* hydroxylated (101) face of α-cristobalite SiO2 with 4.9 OH nm⁻² present as single silanols, band of the symmetric C-H stretch of CH3 bonded to C (one mode per cell) at the reacting site after the step O-MoCl4* + BEt3 → O-MoEtCl3* + BEt2Cl (earlier: MoCl5 binds at O-H and loses Cl as HCl), 1.6 nm² cell: PBEsol (remark: not checked against measurements; the product may have lower forms) out-of-plane IR intensity per cell 0.3 km/mol